First-principles data

Compound & Symmetry & System & Method & Remark & Result \\
\hline
monoclinic GeSe₂O₆ & P2₁/c & - & GGA-PBEsol & - & softest optical mode frequency at q = 0 (negative if unstable) 76.51 cm-1; average ε∞ 3.669; long-wavelength index of refraction (isotropic average) 1.915 \\
trigonal BaGe₂ & P-3m1 & - & MACE-MPA-0 (machine-learned potential) & - & softest optical mode frequency at q = 0 (negative if unstable) 102.9 cm-1 \\
CdGeP₂ chalcopyrite & - & - & r²SCAN & - & softest optical mode frequency at q = 0 (negative if unstable) 64.75 cm-1 \\
Pt2Ge2TeS & P21 & at 20 GPa & PET-OMAD-S (machine-learned potential) & - & softest optical mode frequency at q = 0 (negative if unstable) 85.47 cm-1 \\
orthorhombic Cd₂PbS₂Se & Cmc2₁ & - & GGA-PBEsol & - & softest optical mode frequency at q = 0 (negative if unstable) 34.86 cm-1 \\
tetragonal ordered Hf₀.₅Ti₁.₅Pd & P4mm & - & PET-OMat-S (machine-learned potential) & - & softest optical mode frequency at q = 0 (negative if unstable) 83.98 cm-1 \\
cubic GaFe₂Mn & Fm-3m & - & SevenNet-l3i5 (machine-learned potential) & not the ground state & softest optical mode frequency at q = 0 (negative if unstable) 78.03 cm-1 \\
rhombohedral Sn₂BiNaO₆ & R3 & - & SevenNet-0 (machine-learned potential) & - & softest optical mode frequency at q = 0 (negative if unstable) 117.2 cm-1 \\
YScGa2N4 & P4/mmm & - & GGA-PBEsol & - & softest optical mode frequency at q = 0 (negative if unstable) -197.7 cm-1 \\
CaPtZn2 & P4/mmm & - & BLYP & - & softest optical mode frequency at q = 0 (negative if unstable) -49.44 cm-1 \\
cubic Pd₇Sb & Fm-3m & - & r²SCAN & - & softest optical mode frequency at q = 0 (negative if unstable) 37.56 cm-1; dimensionless electron–phonon coupling λel-ph 0.358; electron mean free path λ (300 K) 3.649 nm \\
CsSnCl3 & I4/mcm & on the lattice of CsSnBr3 & HSE & - & softest optical mode frequency at q = 0 (negative if unstable) -146.5 cm-1 \\